Within r²SCAN, the Al_Ge-Sb_Ge associate in Ge (at the experimental lattice parameters, charge state 0, C_3v symmetry) is found to have an average distance between the defect Al and its 3 neighbouring Ge atoms in a supercell of 64 lattice sites sampled at a single k-point of 2.421 Å and a total magnetic moment (spin contribution) of 0 Bohr magnetons.